Calculated properties

CaCu₂Si [P6₃/mmc], silver substitutional on copper, sublattice concentration 1/16; optB88-vdW (remark: doubtful: it includes the strain energy of another functional's geometry); energy of substitution 0.40 eV
Y₆AsSe₅ [C2/m], nitrogen substitutional on selenium (site 2 of 3), sublattice concentration 1/15; DFT-PBEsol; energy of substitution 0.62 eV
SnGe₆ [P1̄], silicon substitutional on tin, sublattice concentration 1/4; hybrid DFT (HSE06) (remark: doubtful: it includes the strain energy of another functional's geometry); energy of substitution -0.17 eV
wurtzite InP [P63mc], Ru substituting for In, 1 in 24; BEEF-vdW (remark: doubtful: it includes the strain energy of another functional's geometry); energy of substitution 1.59 eV
Cs₂TaSBr₅ [I4mm], iodine substitutional on bromine (site 2 of 2), sublattice concentration 1/20; SCAN (remark: doubtful: it includes the strain energy of another functional's geometry); energy of substitution 0.69 eV
YAlGeO₅ [Pbam], silicon substitutional on germanium, sublattice concentration 1/4; BEEF-vdW (remark: doubtful: it includes the strain energy of another functional's geometry); energy of substitution -2.92 eV
Ge₃Si₅ [P4̄m2], phosphorus substitutional on silicon (next to 2 Ge and 2 Si), sublattice concentration 1/20; DFT (r2SCAN); energy of substitution 0.42 eV
BaPt2 [Fd-3m], Cu substituting for Pt, 1 in 16; PET-OMat-S (machine-learned potential); energy of substitution 0.96 eV